DFT results

Formula	Symmetry	Method	Result
TlGaF4	I4/mcm, #140	hybrid DFT (HSE06)	calculated band gap 5.34 eV
Fe5Rh2Ga	I-4m2, #119	DFT (r2SCAN)	net moment 1.89 μB/atom